Simulation summary

[r²SCAN+rVV10] CrNb2Te6 (C2/m): states at the Fermi level = 0.44 per eV per atom
[r2SCAN] SrMg5Cu2 (Immm): colour CIELAB (L*) = 89, colour CIELAB (a*) = 0.00, colour CIELAB (b*) = 2, colour CIELAB (C*) = 2